Calculated properties

formula, space group, functional, average volume per atom [Å3/atom]
ZnSnPb2Se4, P4/mmm, rSCAN, 27